Calculated properties

Task: estimate the MACE-MPA-0 (machine-learned potential) result for a neutral vacancy on the Al sublattice in B2 IrAl in #221 (Al-rich environment, 32 atoms per supercell).
Answer: formation energy E_f 2.54 eV

Task: estimate the PBE result for a neutral O vacancy (next to 2 Nb) in Pb2TiNbO6 in P4/mmm (30-atom cell, from the pure elements) (remark: doubtful: it includes the strain energy of another functional's geometry).
Answer: formation energy E_f 5.25 eV

Q: What does LDA give for a neutral vacancy on the Se sublattice (next to 3 Ti) in TiSn2S4Se2 in #156 (36-atom host supercell, chemical potentials taken from the elemental phases) (remark: doubtful: it includes the strain energy of another functional's geometry)?
A: The formation energy E_f is 2.07 eV.

Q: What does MACE-MPA-0 (machine-learned potential) give for a neutral Al self-interstitial in ordered In1.5Al0.5O3 in #146 (40-atom host supercell, chemical potentials taken from the elemental phases)?
A: The formation energy E_f is 1.13 eV.

Task: estimate the PET-OMat-S (machine-learned potential) result for a neutral vacancy on the Mg sublattice (site 1 of 3) in ordered Mg0.875Zn0.125O in #65 (32-atom host supercell, chemical potentials taken from the elemental phases).
Answer: formation energy E_f 7.85 eV

Q: What does LDA give for a neutral vacancy on the C sublattice (site 1 of 5) in Si6C5Ge in #1 (24-atom host supercell, chemical potentials taken from the elemental phases) (remark: doubtful: it includes the strain energy of another functional's geometry)?
A: The formation energy E_f is 1.25 eV.

Task: estimate the PBE result for a neutral Mo-on-W antisite in WMoO6 in P4mm (32-atom cell, from the pure elements) (remark: doubtful: it includes the strain energy of another functional's geometry).
Answer: formation energy E_f 0.83 eV

Task: estimate the PBE result for a neutral C vacancy in Si3C in P-4m2 (32-atom cell, Si-rich).
Answer: formation energy E_f 2.12 eV

Q: What does SevenNet-l3i5 (machine-learned potential) give for a neutral vacancy on the Ga sublattice (site 2 of 5) in InGa5N6 in #156 (36-atom host supercell, chemical potentials taken from the elemental phases)?
A: The formation energy E_f is 6.85 eV.

Q: What does PBEsol give for a neutral vacancy on the Ba sublattice in hexagonal barium cobaltite (30-atom host supercell, chemical potentials taken from the elemental phases)?
A: The formation energy E_f is 7.66 eV.

Task: estimate the LDA result for a neutral vacancy on the As sublattice (site 3 of 3) in ordered In0.5Al0.5P0.5As0.5 in #156 (36-atom host supercell, chemical potentials taken from the elemental phases) (remark: doubtful: it includes the strain energy of another functional's geometry).
Answer: formation energy E_f 4.14 eV

Task: estimate the vdW-DF-C09 result for a neutral O vacancy (site 1 of 3) in Sn3GeO8 in Cmmm (24-atom cell, from the pure elements) (remark: doubtful: it includes the strain energy of another functional's geometry).
Answer: formation energy E_f 3.85 eV